First-principles data

When Al$_{2}$Hf (space group P6/mmm, no. 191) is calculated with vdW-DF3-opt2, the lowest optical-branch frequency at the BZ center (negative for an imaginary mode) is 141.9 cm^-1.